Calculated properties

With rSCAN, we obtain for a (11-20)-oriented ordered Ga0.5Al0.5P surface (P3m1) (9.6 Å film) (remark: doubtful: it includes the strain energy of another functional's geometry) a surface formation energy of 0.87 J/m².

Calculations on the (110) surface of Ta3Mo3N4 (P4mm) (4.3 Å film) with PET-OMat-S (machine-learned potential) yield a surface formation energy of 1.70 J/m².

Calculations on the (100) surface of Re2RuPtSi2 (Pmn21) (7.9 Å film) with RPBE (remark: doubtful: it includes the strain energy of another functional's geometry) yield a surface formation energy of 2.14 J/m².

Calculations on the (001) surface of Fe4Ni (I4/mmm) (14.2 Å film) with revPBE (remark: doubtful: it includes the strain energy of another functional's geometry) yield a surface formation energy of 2.58 J/m².